DFT results

Within r²SCAN, KNaSeF6 (P2_1/m) is found to have an E_f of -2.3 eV per atom.
Ag6Cr2O9 (R-3) was studied in r²SCAN, where its net magnetization equals 0.0 Bohr magnetons per atom.
Within r²SCAN, Lu2ReRu3Al2 (Pn-3m) is found to have a net magnetization of 0.1 Bohr magnetons per atom.
K3(BH4)H2 (P3m1) was studied in GGA-PBE, where its mean atomic volume equals 17 Å³/atom.